Simulation summary

- LaMn2Ga2 (#139): WC (remark: not the ground state) DOS near E_F (about ±0.2 eV) 1.045 states/eV per atom, spin polarization near the Fermi level -15.59 %, max. atomic spin moment m_s 3.238 Bohr magnetons